Formula; System; Method; Remark; Result
amorphous Hf2Si2O5N2; reaction Hf-O + H2 → Hf-H + H-O of one molecule with one Hf-O bond, at one 2.17 Å bond picked as typical, with the attacked Hf bonded to 6 O and 1 N, and the leaving O to 1 Si and 2 Hf at angles of 98° and 121° to the bond; r²SCAN+rVV10; "a learned potential made the glass; other bonds change too; the attacked bond doesn't fully break"; "zero-point vibrational energy (ZPVE) correction to the saddle-point energy relative to the free molecule and the gas-free glass 0.14 eV; ZPE-corrected minus uncorrected reaction energy (both measured from the free gas and the empty glass) 0.26 eV"
β-Si3N4(0001) (NH2: 6.0 nm⁻², NH: 6.0 nm⁻²); "etch step (*N)2(*NH)Ge(NH2) + HCl(g) → (*N)2(*NH)GeCl + NH3(g) (HCl replacing NH2; Ge in place of the reacting Si atom), 1.50 nm² cell"; r²SCAN+rVV10; the saddle covers only a later part of the step; ZPE correction to the transition-state energy relative to the separated reactants 0.16 eV
amorphous phase of GeS2; reaction S-S + CH3OH → S-OCH3 + H-S of one molecule with one S-S bond, at one 2.06 Å bond picked for a low transition state, with the attacked S bonded to 1 S and 1 Ge, and the leaving S to 1 S and 1 Ge at an angle of 93° to the bond; r²SCAN+rVV10; "a learned potential made the glass; other bonds change too; the highest of 2 saddles; a higher saddle may lie on the way"; zero-point vibrational energy (ZPVE) correction to the saddle-point energy relative to the free molecule and the gas-free glass -0.09 eV
Ge(110), with one H on each top Ge atom; etch step (*Ge)(*GeH)2GeI + I(g) → (*GeH)2GeI2 + *Ge• (I• breaking the Ge-Ge back bond), 1.36 nm² cell; r²SCAN+rVV10; without the halogen atom's spin-orbit coupling; "zero-point energy correction to the transition-state energy, relative to the separated reactants 0.00 eV; zero-point correction to the adsorption energy before reaction 0.01 eV; change in zero-point energy from the separated reactants to the product 0.01 eV"
amorphous phase of Zr2Al2O7; reaction Zr-O + NH3 → Zr-NH2 + H-O of one molecule with one Zr-O bond, at one 2.03 Å bond picked for a low transition state and for a low product, with the attacked Zr bonded to 7 O, and the leaving O to 1 Al and 2 Zr at angles of 104° and 129° to the bond; r²SCAN+rVV10; "a learned potential made the glass; other bonds change too; the attacked bond doesn't fully break"; "zero-point vibrational energy (ZPVE) correction to the saddle-point energy relative to the free molecule and the gas-free glass 0.05 eV; ZPE-corrected minus uncorrected reaction energy (both measured from the free gas and the empty glass) 0.13 eV"
mono-H-terminated Si(111), one H per top-layer Si; "etch step (*Si)SiBr3 + Br(g) → *Si• + SiBr4(g) (Br• breaking the last Si-Si back bond; once the site has reacted with 2 HBr), 1.15 nm² cell"; r²SCAN+rVV10; without the halogen atom's spin-orbit coupling; "zero-point energy correction to the transition-state energy, relative to the separated reactants -0.01 eV; zero-point correction to the adsorption energy before reaction 0.01 eV; zero-point vibrational energy correction to the overall reaction energy, separated reactants to separated products 0.00 eV"
(100)-(2×1) Si0.5Ge0.5 with one Cl on each dimer atom; etch step (*Ge)2(*GeCl)SiCl + Cl(g) → (*Ge)(*GeCl)SiCl2 + *Ge• (Cl• breaking the Si-Ge back bond, from the Si side), at a site where one Si atom starts bonded to Cl at 2.04, Ge at 2.38, Ge at 2.39, Ge at 2.46 Å, 1.22 nm² cell; r²SCAN+rVV10; "one random arrangement of the alloy; the saddle may be that of another motion; without the halogen atom's spin-orbit coupling"; zero-point energy correction to the transition-state energy, relative to the separated reactants 0.01 eV
amorphous phase of As2Se3; reaction Se-Se + HCl → Se-Cl + H-Se of one molecule with one Se-Se bond, at one 2.35 Å bond picked for a low transition state and for a low product, with the attacked Se bonded to 1 Se and 1 As, and the leaving Se to 1 Se and 1 As at an angle of 92° to the bond; r²SCAN+rVV10; "a learned potential made the glass; the highest of 2 saddles"; zero-point vibrational energy (ZPVE) correction to the saddle-point energy relative to the free molecule and the gas-free glass -0.01 eV
hydroxyl-terminated β-Ga2O3(010), 5.8 terminal OH and 5.8 bridging OH per nm²; reaction O-H* + In(NMe2)3 → O-In(NMe2)2* + HNMe2 (first ligand exchange), 1.37 nm² cell; r²SCAN+rVV10; -; "zero-point energy correction to the transition-state energy relative to the separated reactants -0.06 eV; zero-point vibrational energy (ZPVE) correction to the reaction energy between separated reactants and separated products 0.02 eV"
α-cristobalite SiO2(101) with 4.9 × 10¹⁴ NH2 cm⁻²; "etch step (*O)SiF3 + HCl(g) → *OH + SiClF3(g) (HCl breaking the last Si-O back bond; once the site has reacted with 2 HF), 1.63 nm² cell"; r²SCAN+rVV10; the surface is metastable, as it has a lower form; "ZPE correction to the transition-state energy relative to the separated reactants 0.04 eV; zero-point contribution to ΔE_rxn from separated reactants to separated products 0.11 eV"
BPSG with an atomic ratio B:P:Si = 3:2:14 (modeled as Si28B6P4O75); reaction P=O + HCl → P(Cl)-OH of one molecule with one P=O bond, at one 1.45 Å bond picked as typical, with the attacked P bonded to O at 1.45, O at 1.56, O at 1.56 and O at 1.58 Å, and the double bond's O to 1 P; r²SCAN+rVV10; "the glass is a bond-switching model; rough, as the saddle's unstable mode wasn't resolved; includes a lasting rearrangement of the glass"; zero-point vibrational energy (ZPVE) correction to the saddle-point energy relative to the free molecule and the gas-free glass 0.11 eV
amorphous phase of GeSe; reaction Ge-Ge + CH3OH → Ge-OCH3 + H-Ge of one molecule with one Ge-Ge bond, at one 2.6 Å bond picked as typical, with the attacked Ge bonded to 3 Se and 1 Ge, and the leaving Ge to 2 Se and 1 Ge at angles of 94° and 103° to the bond; r²SCAN+rVV10; "a learned potential made the glass; the attacked bond doesn't fully break"; "zero-point vibrational energy (ZPVE) correction to the saddle-point energy relative to the free molecule and the gas-free glass -0.11 eV; ZPE-corrected minus uncorrected reaction energy (both measured from the free gas and the empty glass) -0.04 eV"